Formula; Space group; Case; Method; Remark; Result
rock-salt CrN; Fm-3m; Ir substituting for Cr, 1 in 16; r2SCAN meta-GGA; not the ground state; substitution energy 3.20 eV
Co5GeSi4; P4/m; (101) surface, 9.7 Å film; HSE06 hybrid DFT; -; density of states N(E) averaged over approximately E_F ± 0.2 eV 0.315 states/eV per atom
isokite (CaMgPO₄F); -; neutral Ca on the Mg site, 32-atom cell; r2SCAN meta-GGA; -; "average outward displacement of the defect's nearest neighbors 0.167 Å; displacement d_max of the most displaced host atom 0.249 Å"
Al₈C₃N₄; R3̄m; Se substitutional on C (4-fold site), 1 in 12; DFT-LDA; -; density of states N(E) averaged over approximately E_F ± 0.4 eV 0.057 states/eV per atom
double perovskite Ca₂FeSbO₆; -; neutral Fe vacancy, 40-atom cell, from the pure elements; r2SCAN meta-GGA; not the ground state; defect formation enthalpy ΔH_f 7.10 eV
MgHgZn₂Te₄; R3m; Al substitutional on Zn (site 2 of 2), 1 in 8; DFT (PBEsol); -; substitution energy 0.83 eV
Rb₂NaYCl₆; Fm3̄m; -; DFT (PBEsol); -; volume per atom 29.5 Å3/atom
HfZrNi₃; Cmc2₁; -; r2SCAN meta-GGA; -; ΔH_f -0.39 eV per atom